ωB97M-V/C-PCM//B3LYP-D4 gives the aqueous oxidation of the Si-H bond of Si(CH3)3-H (a cluster model of hydrogen-rich SiC or SiCO) by H2O2 (concerted oxidation with 3 additional explicit waters, etchant concentration 1 mol L⁻¹) (remark: this method missed its lab check; B3LYP-D4 and ωB97M-V disagree, so the saddle may be misplaced; probably too high, as this functional overestimates saddles with a long O-O bond) a Gibbs energy of activation at 25 °C taken as the largest increase from the reactants or any preceding minimum of 169.1 kJ/mol and a base-10 logarithm of the per-bond Eyring rate in s⁻¹ at 25 °C and an etchant concentration of 1 mol L⁻¹ of -16.8.

r2SCAN-D4/SMD//B3LYP-D4 predicts that the aqueous cleavage of the Si-N bond of Si(OPO(OH)2)(OH)2-NHSiH3 (a cluster model of nitride in phosphoric acid) by H3PO4 with H3O⁺ (associative reaction path, 1 M etchant as a preformed complex, 3 added explicit waters) (remark: this method missed its lab check; ωB97M-V's Si-N barriers are far below those from measured etch rates) has a Gibbs energy of activation at 25 °C taken as the largest increase from the reactants or any preceding minimum of 25.5 kJ/mol and a log10 of the per-bond transition state theory rate in s⁻¹ at 25 °C with 1 M preformed etchant complex of 8.3.

LC-ωPBE-D3(BJ)/SMD//B3LYP-D4 gives the aqueous cleavage of the Ge-Si bond of GeH2(SiH3)-SiH3 (a cluster model of SiGe) by F⁻ (4 further explicit waters, etchant at 1 mol/L, an alternative to the lowest path found, direct path with no adduct) (remark: this method missed its lab check; rough, as a constrained structure stands in for a saddle; ωB97M-V's barriers for Ge and SiGe are far above those from measured etch rates) a Gibbs energy of activation at 25 °C taken as the largest increase from the reactants or any preceding minimum of 189.8 kJ/mol.

ωB97M-V/C-PCM//B3LYP-D4 gives the Ge-Ge oxidation step for SiGe in aqueous H2O2 (cluster model: Ge(SiH3)2(OH)-GeH3) (3 additional explicit water molecules, 1 M etchant, stepwise oxidation, alternative to the lowest pathway found) (remark: this method missed its lab check; ωB97M-V's barriers for Ge and SiGe are far above those from measured etch rates) a Gibbs energy of activation at 25 °C taken as the largest increase from the reactants or any preceding minimum of 158.7 kJ/mol.

PBE0-D3(BJ)/SMD//B3LYP-D4 gives the aqueous cleavage of the Si-Si bond of SiH(OH)-SiH2 in the ring SiH(OH)(SiH2)5 (a cluster model of amorphous silicon) by F⁻ (microsolvated by 3 extra waters, 1 mol/L etchant, associative route) (remark: this method missed its lab check; rough, as its top isn't a saddle) a Gibbs energy of activation at 25 °C taken as the largest increase from the reactants or any preceding minimum of 51.9 kJ/mol and a base-10 logarithm of the per-bond Eyring rate in s⁻¹ at 25 °C and an etchant concentration of 1 mol L⁻¹ of 3.7.

PBE0-D3(BJ)/SMD//B3LYP-D4 gives Si-O acid hydrolysis of Si(OH)3-OH by H3O⁺(aq) (microsolvated by 4 extra waters, 1 mol/L etchant, associative route) (remark: this method missed its lab check; probably too high, as the hydronium must stay beside the bond) a Gibbs energy of activation at 25 °C taken as the largest increase from the reactants or any preceding minimum of 67.4 kJ/mol and a base-10 logarithm of the per-bond Eyring rate in s⁻¹ at 25 °C and an etchant concentration of 1 mol L⁻¹ of 1.0.

ωB97M-V/C-PCM//B3LYP-D4 predicts that hydrolytic cleavage of the hafnium–oxygen bond of the HfO2 model compound HfF3-OHf(OH)3 by H2O in an aqueous medium (microsolvated by 3 additional waters, hydrolysis in pure water) (remark: this method missed its lab check; the metal has fewer neighbors than in many solids, so may react far more easily than its film; the metal may hold too few waters; ωB97M-V's barriers on metals are below measured ones; forms with a further bridge, which can be much lower, were left out) has a Gibbs energy of activation at 25 °C taken as the largest increase from the reactants or any preceding minimum of 75.7 kJ/mol and a log10 of the reaction rate per bond in 1/s from the Eyring equation for pure water at 25 °C of -0.5.

r2SCAN-D4/SMD//B3LYP-D4 predicts that the aqueous cleavage of the Si-O bond of Si(CH2SiH3)(OH)2-OSiH3 (a cluster model of a low-k film or a silane's monolayer) by water (helped by H3PO4) (3 further explicit waters, etchant at 1 mol/L, an alternative to the lowest path found, associative path) (remark: this method missed its lab check) has a Gibbs energy of activation at 25 °C taken as the largest increase from the reactants or any preceding minimum of 85.3 kJ/mol.

r2SCAN-D4/SMD//B3LYP-D4 gives silicon–hydrogen bond scission in SiH3-H on reaction with NH2O⁻ under aqueous conditions (microsolvated by 3 extra waters, 1 mol/L etchant, associative route) (remark: this method missed its lab check) a Gibbs energy of activation at 25 °C taken as the largest increase from the reactants or any preceding minimum of 57.2 kJ/mol and a base-10 logarithm of the per-bond Eyring rate in s⁻¹ at 25 °C and an etchant concentration of 1 mol L⁻¹ of 2.8.

DLPNO-CCSD(T)/CBS//B3LYP-D4 plus ωB97M-V/SMD solvation predicts that aqueous-phase Si–P bond scission in the cluster model Si(OH)3–PH2 of P-doped Si, etchant HF2⁻ (3 additional explicit water molecules, 1 M etchant, associative pathway, not the lowest path found) (remark: this method missed its lab check) has a Gibbs energy of activation at 25 °C taken as the largest increase from the reactants or any preceding minimum of 50.4 kJ/mol.

LC-ωPBE-D3(BJ)/SMD//B3LYP-D4 predicts that the aqueous oxidation of the Si-Si bond of SiH2(SiH3)-SiH3 (a cluster model of silicon) by HO2⁻ (2 further explicit waters, etchant at 1 mol/L, multistep oxidation) (remark: this method missed its lab check) has a Gibbs energy of activation at 25 °C taken as the largest increase from the reactants or any preceding minimum of 86.5 kJ/mol and a base-10 logarithm of the per-bond Eyring rate in s⁻¹ at 25 °C and an etchant concentration of 1 mol L⁻¹ of -2.4.

PBE0-D3(BJ)/SMD//B3LYP-D4 predicts that the GeH(OH)2-SiH3 + H2SO5 reaction in water (Ge–Si bond oxidation, cluster model of SiGe) (+3 explicit H2O, [etchant] = 1 mol/L, preassociated, alternative to the lowest path, stepwise oxidation) (remark: this method missed its lab check; ωB97M-V's barriers for Ge and SiGe are far above those from measured etch rates) has a Gibbs energy of activation at 25 °C taken as the largest increase from the reactants or any preceding minimum of 80.8 kJ/mol.

ωB97M-V/C-PCM//B3LYP-D4 gives the Mo–O bond-breaking step in the wet etching of MoO3 (modeled by the MoO2(OH)-OMoO2OH cluster) by CH3COOH(aq) (3 additional explicit waters, etchant concentration 1 mol/L, via initial coordination of the entering group to the metal) (remark: this method missed its lab check; the metal has fewer neighbors than in many solids, so may react far more easily than its film; the metal may hold too few waters; ωB97M-V's barriers on metals are below measured ones; forms with a further bridge, which can be much lower, were left out) a Gibbs energy of activation at 25 °C taken as the largest increase from the reactants or any preceding minimum of 57.3 kJ/mol and a base-10 logarithm of the per-bond Eyring rate in s⁻¹ at 25 °C and an etchant concentration of 1 mol L⁻¹ of 2.8.

r2SCAN-D4/SMD//B3LYP-D4 predicts that F⁻-induced Ge-Si bond rupture with NH4⁺ present in the GeH(SiH3)(OH)-SiH3 cluster model of SiGe in aqueous media (3 extra explicit H2O, [preassociated etchant] = 1 M, direct route, no adduct) (remark: this method missed its lab check; rough, as its top isn't a saddle; ωB97M-V's barriers for Ge and SiGe are far above those from measured etch rates) has a Gibbs energy of activation at 25 °C taken as the largest increase from the reactants or any preceding minimum of 135.9 kJ/mol and a log10 of the per-bond transition state theory rate in s⁻¹ at 25 °C with 1 M preformed etchant complex of -11.0.

LC-ωPBE-D3(BJ)/SMD//B3LYP-D4 predicts that the aqueous cleavage of the Si-Si bond of Si(OH)2-Si on an edge of a ten-atom cage cut from silicon and capped with H, as on a (100) face (a cluster model of silicon) by HF2⁻ (3 further explicit waters, etchant at 1 mol/L, an alternative to the lowest path found, associative path) (remark: this method missed its lab check) has a Gibbs energy of activation at 25 °C taken as the largest increase from the reactants or any preceding minimum of 70.9 kJ/mol.

PBE0-D3(BJ)/SMD//B3LYP-D4 gives the aqueous Si(OSiH3)(OH)2-OSiH3 + H3PO4 reaction (Si–O cleavage, SiO2 cluster model) (no explicit water beyond the model, etchant concentration 1 mol·L⁻¹, secondary associative path (not the lowest found)) (remark: this method missed its lab check) a Gibbs energy of activation at 25 °C taken as the largest increase from the reactants or any preceding minimum of 77.8 kJ/mol.